[r2SCAN meta-GGA] SrLa₁₂Sn₂TcO₂₄ [R3, No. 146]: formation energy from the elements = -3.2 eV/atom
[r2SCAN meta-GGA] Cr5CoSi2 [P-4m2]: formation energy from the elements = -0.1 eV/atom
[r2SCAN meta-GGA] K3CuO2 [P41212]: formation energy from the elements = -1.2 eV/atom
[r2SCAN meta-GGA] ordered BeSe₀.₅S₀.₅ [I-42d, No. 122]: formation energy from the elements = -1.1 eV/atom